First-principles data

formula & symmetry & case & method & remark & work function change relative to the clean surface [eV] \\
\hline
Cu & Fm-3m & solute Bi on the (111) surface, unreconstructed, with the B step (close-packed, with a triangular microfacet), on the vicinal (332) surface with terraces 11.7 Å wide, one Bi per 7.6 Å of step, with Bi as an adatom on the terrace, in an hcp hollow & PBEsol & converged only to about 0.04 eV & -0.18 \\